Simulation summary

| Formula | Symmetry | System | Method | Energy relative to the unstrained structure [meV atom⁻¹] | Average of the two in-plane principal stresses (tension taken as positive) [GPa] |
|---|---|---|---|---|---|
| CaLaNi2Si4 | Amm2 | +3% biaxial strain in the (100) plane, other dimensions held | SevenNet-l3i5 (machine-learned potential) | 20.94 | 5.901 |